Calculated properties

Compound & Space group & Case & Method & Remark & Result \\
\hline
OH-terminated α-Al$_{2}$O$_{3}$(0001) with a bridging-OH coverage of 15.3 per nm² & - & reaction O-H* + AlEt3 → O-AlEt2* + C2H6 (first ligand exchange), 1.37 nm² cell & rev-vdW-DF2//r2SCAN+rVV10 & not checked against measurements & adsorption energy before reaction (negative if bound) -1.54 eV; reaction energy (from the separated reactants to the separated products) -2.19 eV; reaction energy (from the separated reactants to the separated products, at the best site found) -2.59 eV; reaction energy (from the separated reactants to the adsorbed products, before desorption) -2.44 eV; desorption energy of the gaseous product 0.26 eV \\
Si segregated at the Σ7 (21$\bar{3}$0)[0001] symmetric tilt grain boundary in hcp Ru & - & one solute atom per 0.61 nm² & DFT-PBEsol & only its sign in r2SCAN was checked against measurements; the host has moments that may be an artifact & Rice-Wang change in the work of separation per solute atom (negative if embrittling) (solute left where the cleavage finds it) -0.22 eV \\
rhombohedral IGZO & No. 160 & vanadium-for-indium substitution & DFT-r2SCAN & - & distance from the V atom to its nearest neighbour, O (charge +2) 1.81 Å; displacement of the V atom from the lattice site (charge +2) 0.20 Å; distance from the V atom to its nearest neighbour, O (charge +1) 1.94 Å; displacement of the V atom from the lattice site (charge +1) 0.03 Å; distance from the V atom to its nearest neighbour, O (charge 0) 2.04 Å; displacement of the V atom from the lattice site (charge 0) 0.01 Å \\
(111) surface of iridium carrying 1.0 F per nm² on the terrace & - & etch step *IrF2 + *F → IrF3(g) (the Ir is an adatom, and takes F from the terrace), 1.02 nm² cell & r2SCAN+rVV10 & not checked against measurements; a higher saddle may lie on the way; a structure isn't fully relaxed; the open-shell product is less sure; the saddle may be that of another motion & overall barrier (largest rise from any state to a later one, desorption included) 4.32 eV \\
S substituting for Cu at the coincidence interface of Al-terminated θ-CuAl2(001) with O-terminated α-quartz SiO2(0001) & - & one solute atom per 1.08 nm², matched at 3:5 surface cells, rotated by 15°, SiO2 strained by 3.5% and -0.4% & DFT-r2SCAN & this method missed its lab check; an idealized interface, with no sites tried inside the SiO2; the partner has distorted; the conductor would break within itself first; the fracture surfaces are metastable; the bare oxygen-rich face may have a lower form & Rice-Wang change in the work of separation per solute atom (negative if embrittling) (solute on the CuAl2 fracture surface) 0.25 eV; change in the work of separation per area (solute on the CuAl2 fracture surface) 0.04 J/m² \\
antipolar orthorhombic (Pbca) ZrO2 with La on 6.25% of the cation sites and compensating vacancies on 1.56% of the O sites, with the dopants filling adjacent cation planes in turn, normal to the polar phase's c axis & - & stress-free, Zr30La2O63 cell & DFT-PBEsol & not checked against measurements & calculated band gap (counting any defect levels) 3.35 eV \\
reaction Ru(Me-amd)2(CO)2* → Ru(Me-amd)(CO)2* + Me-amd* on Ru/Si-terminated CsCl-type RuSi(110) & - & Me-amd: N,N'-dimethylacetamidinate & RPBE//rev-vdW-DF2 & DFT didn't follow the whole path & energy of the transition state relative to the gas-phase reactant 1.72 eV \\
elemental silicon & - & substitutional carbon dopant next to a chlorine interstitial defect, charge -1, Cs but nearly C3v symmetry, atom: the defect's Cl, with 1 Si and 1 C as neighbours & DFT-r2SCAN & - & single-atom (Einstein) wavenumber (stiffest axis, with all other atoms held) 438 cm-1; single-atom (Einstein) wavenumber (middle axis, with all other atoms held) 92 cm-1; single-atom (Einstein) wavenumber (softest axis, with all other atoms held) 91 cm-1 \\